Simulation summary

With DD-PBE0 on HSE06 geometries, we obtain for the (B_Si + Te_Si) complex in silicon (charge 0, spin 1/2, about Cs symmetry, nucleus: Si with 4 Si at 2.36 Å, 8.13 Å from the atom with the most spin) (remark: the cell is far too small for this state; sensitive to the k-mesh; the isotropic part lacks core polarization) a Fermi-contact hyperfine coupling a for silicon-29 of -18.2 MHz and an anisotropic ²⁹Si hyperfine constant b (A∥ = a + 2b) of -0.21 MHz.
With DFT-HSE06, we obtain for the (B_C + P_Si) complex in 4H-silicon carbide (4H polytype, charge +1, spin 1/2, on the quasi-cubic site of C and the quasi-cubic site of Si, about C1 symmetry, nucleus: Si with 3 C at 1.87 to 1.90 Å and 1 B at 2.02 Å, 2.02 Å from the atom with the most spin) (remark: the isotropic part lacks core polarization) a Fermi-contact hyperfine coupling a for silicon-29 of -3.25 MHz and an anisotropic ²⁹Si hyperfine constant b (A∥ = a + 2b) of -16.3 MHz.